tetragonal TiPd2 (I4/mmm) / HLE17 / density of states within about 0.4 eV of the Fermi level: 0.664 states/eV per atom